According to r²SCAN+rVV10, a surface O atom (bonded to H, and to O of the adsorbate; accepting an H bond from O, donating an H bond to O; 0.1 Å above the adsorbate-free surface's top heavy atom) beside reacted atomic O (turned into HO2 (with OH from the slab, on Si)) on hydroxylated α-cristobalite SiO2(101) (single silanols, 4.9 OH/nm²) (adsorption density 0.61 nm⁻²) (remark: other products may be lower) has a r(O-H) of 0.98 angstrom, an oxygen–oxygen bond length to the adsorbed species of 1.46 angstrom, an accepted H-bond length (H···acceptor, O donor) of 1.88 angstrom and a H···A contact length of the donated hydrogen bond (A = O) of 1.84 angstrom.
According to r²SCAN+rVV10, a surface O atom (bonded to H and 2 Al, and to Al of the adsorbate; donating 2 H bonds to O; 0.1 Å above the adsorbate-free surface's top heavy atom) beside intact adsorbed AlMe2(OiPr) on hydroxylated α-Al2O3(0001) slab carrying 15.3 bridging OH groups per square nanometer of surface (adsorption density 0.73 nm⁻²) has a r(O-H) of 0.99 angstrom, a smallest bond length d(O–Al) of 1.91 angstrom, a longest O-Al bond distance of 2.14 angstrom, a d(O–Al_ads) of 1.91 angstrom and a min. donated HB length (H···O) of 1.97 angstrom.